Computed values

Compound	Symmetry	System	Theory	Remark	Surface formation energy [J/m2]
SrCa2Te3	Immm	(010) surface, 6.4 Å film	optB88-vdW	doubtful: it includes the strain energy of another functional's geometry	0.42
Ti2ZnSn	I4/mmm	(100) surface, 4.0 Å film	rev-vdW-DF2	doubtful: it includes the strain energy of another functional's geometry	1.49